DFT results

- orthorhombic GeB₃ (011) surface (Imma, no. 74), 2 B termination above GeB₃: r²SCAN work function 5.49 eV
- trigonal Li₃HoSb₂ (P-3m1, no. 164), Te-for-Sb substitution: HSE (remark: 4f levels left out) transition level above valence band (+1/0) 0.14 eV, transition level below conduction band (+1/0) 0.00 eV
- rhombohedral InAlAs₂ (R3m, no. 160), As-site vacancy, site 3a at 0 0 0.62, in the growth that favours it most: r2SCAN+rVV10 with HSE06 band edges formation energy with Fermi level in mid gap 1.83 eV
- orthorhombic MoCoB (100) surface (Pnma, no. 62), Mo termination above Mo and, on the other side, Co termination above B: r²SCAN mean surface energy 3.86 J/m², mean tensile surface stress averaged over directions 4.3 N/m
- Bi5Fe2O12 (C2/m): r²SCAN states at Fermi level with spin-orbit coupling 0.20 per eV per atom
- orthorhombic Ru₂Si (001) surface (Pnma, no. 62), Ru termination above Si: r²SCAN tensile surface stress averaged over directions 2.3 N/m
- Fe₀.₇₅Bi₁.₂₅S₃ (Pnma, no. 62), random substitutional alloy: HSE (remark: The cell didn't keep the structure that is given, since its atoms moved up to 1.2 Å from their sites and it was strained by 20%, so its values are those of a distorted form) calculated band gap 1.36 eV
- rhombohedral NaGdSe₂ (0001) surface (R-3m, no. 166), a half layer of Na termination above Se, from the bulk band edges: HSE electron affinity 1.12 eV
- α-quartz SiO2 (P3221), S on O's site: HSE net spin moment (charge +1) 1 μB, net spin moment (charge 0) 0 μB
- HgCdS2 (Pna21), interstitial S: r2SCAN+rVV10 with HSE06 band edges transition level above valence band (+2/+1) 0.43 eV, transition level below conduction band (+2/+1) 0.90 eV, transition level above valence band (+1/0) 0.57 eV, transition level below conduction band (+1/0) 0.76 eV
- barium tetragermanate-type BaSi₄O₉ (P321, no. 150), neutral Si-site vacancy, site 6g at 0.15 0.66 0.41, Si-rich: r²SCAN formation energy 12.02 eV
- tetragonal Pr₂Ni₂Cd (100) surface (P4/mbm, no. 127), a half layer of Cd termination above Ni: r²SCAN work function 3.45 eV